| formula | space group | system | functional | remark | result | observed |
|---|---|---|---|---|---|---|
| V4NbGe4 | I4/m | - | DFT-r2SCAN | - | average DOS within approximately ±0.2 eV of the Fermi level 0.724 states/eV per atom | - |
| Mg₃Cd₂HgS₆ | C2/m | - | DFT-PBEsol | - | cell volume per atom 24 Å3/atom | - |
| Li₂Ba₂ZrS₅ | C2/m | (001) in-plane biaxial strain of +1% | DFT-r2SCAN | - | maximum first-shell Zr–neighbour separation r_max 2.677 Å; (001) out-of-plane strain -0.929 % | - |
| CaYS₂ | R3̄m | - | PET-OMat-S (machine-learned potential) | - | E_f -2.1 eV/atom | - |
| Ti₆PdAu | Pm3̄ | - | DFT-PBEsol | - | ν (Hill average) 0.321; polycrystalline P-wave velocity 5.488 km/s; S-wave velocity of the polycrystalline material 2.816 km/s; Debye temperature Θ_D from the average sound velocity 374.3 K | - |
| Sc2MoN4 | Fddd | - | DFT-r2SCAN | - | cell volume per atom 13 Å3/atom | - |
| RbAlGeBr6 | P312 | - | DFT-HSE06 | - | calculated bandgap energy 4.0 eV | - |
| rock-salt SnTe | Fm3̄m | -0.75% axial strain in the [001] direction | DFT (LDA) | doubtful; without LO-TO splitting | maximum zone-center phonon frequency (no LO-TO splitting) 39 cm^-1 | unstrained SnTe (rock salt, Fm-3m): zone-centre TO phonon 3.2 meV (4 K) |